Task: estimate the DFT (PBEsol) result for ordered CoGe0.4Si0.6 [#123] (at 2 GPa).
Answer: change in volume -0.964 %

Task: estimate the DFT (PBEsol) result for Ti3Co3Ge2Si [P-6] (+2% biaxial strain in the (0001) plane, other dimensions held) (remark: doubtful).
Answer: energy relative to the unstrained cell 13.00 meV/atom